## PrZn5 (P6/mmm, #191)
DFT (r2SCAN) results
11 component of the elastic stiffness tensor in Voigt notation: 123 GPa
12 component of the elastic stiffness tensor in Voigt notation: 72.5 GPa
13 component of the elastic stiffness tensor in Voigt notation: 53.6 GPa
33 component of the elastic stiffness tensor in Voigt notation: 169 GPa
44 component of the elastic stiffness tensor in Voigt notation: 64.3 GPa

## La8NiIr3Au4 (R-3m, #166)
DFT (r2SCAN) results
Drude plasma energy ħΩ_p: 3.28 eV
root-mean-square Fermi velocity: 4.54 ×10⁵ m/s
λ × ρ_0: 23.4 ×10⁻¹⁶ Ω m²
smallest principal plasma frequency: 3.06 eV
largest principal value of ω_p: 3.67 eV
figure of merit ρλ along the optimal transport axis: 19.4 ×10⁻¹⁶ Ω m²

## CsRb3I4 (Cmmm)
r²SCAN+rVV10 results
Cs 5p electron count per atom (filled states): 6.0
normalized first moment of the occupied Cs 5p projected density of states about the VBM: -6.79 eV
Rb 4p electron count per atom (filled states): 6.0
normalized first moment of the occupied Rb 4p projected density of states about the VBM: -9.41 eV
I 5p electron count per atom (filled states): 5.8
normalized first moment of the occupied I 5p projected density of states about the VBM: -0.42 eV

## Cu2MnSn3S8 (R-3m, #166)
DFT (r2SCAN) results
principal EFG component V_zz at the Cu site: 0.50 ×10²¹ V/m²
asymmetry parameter of the electric field gradient at Cu: 0.03
magnitude of the Cu quadrupole coupling constant: 2.68 MHz
max. NQR freq. (Cu): 1.34 MHz
principal EFG component V_zz at the Mn site: 0.14 ×10²¹ V/m²
asymmetry parameter of the electric field gradient at Mn: 0.41

## MnCr2F8 (I-42m)
r²SCAN with spin–orbit coupling results
orbital contribution to the Cr magnetic moment with spins oriented along the c axis: -0.029 μB
orbital magnetic moment of chromium with spins along the a axis: -0.026 μB

## SnGeS2 (P2_1/m, #11)
r²SCAN+rVV10 results
Sn 5s electron count per atom (filled states): 1.7
normalized first moment of the occupied Sn 5s projected density of states about the VBM: -5.84 eV
Sn 5p electron count per atom (filled states): 1.8
Ge 4s electron count per atom (filled states): 1.8
normalized first moment of the occupied Ge 4s projected density of states about the VBM: -6.87 eV
Ge 4p electron count per atom (filled states): 1.9

## YBi2O4Se (P4/mmm)
DFT (r2SCAN) results
Y 4d partial density of states at the Fermi level per eV per Y atom: 0.012
Bi 6s partial density of states at the Fermi level per eV per Bi atom: 0.076
Bi 6p partial density of states at the Fermi level per eV per Bi atom: 0.034
O 2p partial density of states at the Fermi level per eV per O atom: 0.096
Se 4p partial density of states at the Fermi level per eV per Se atom: 0.95

## LaMgRu (C2/m)
DFT (r2SCAN) results
width of the hyperbolic region: 0.00 eV
average imaginary part of the interband relative permittivity (800–2500 nm): 34

## K2AuH5 (I4mm)
DFT (r2SCAN) results
nearest-neighbour Au–H distance: 1.64 Å
nearest-neighbour K–H distance: 2.84 Å

## Ta4BS5 (C2/m, #12)
DFT (r2SCAN) results
reflectivity for light of wavelength 450 nm: 49 %
reflectivity for light of wavelength 550 nm: 45 %
reflectivity for light of wavelength 633 nm: 44 %
reflectivity for light of wavelength 650 nm: 44 %

## Zr3Ti3Au2 (Pmm2)
DFT (r2SCAN) results
remark: metallic, and in good metals electrons carry most of the heat
K/μ: 2.03
compressional wave velocity: 4.89 km s⁻¹
sound velocity v_T (shear mode): 2.67 km s⁻¹
average speed of sound: 2.98 km s⁻¹
Debye temperature θ_D: 333 K
minimum lattice thermal conductivity κ_min: 0.80 W m⁻¹ K⁻¹

## Ba4Cu3TiO9 (Pm-3n, #223)
DFT (r2SCAN) results
net magnetic moment μ: 0.00 μB per atom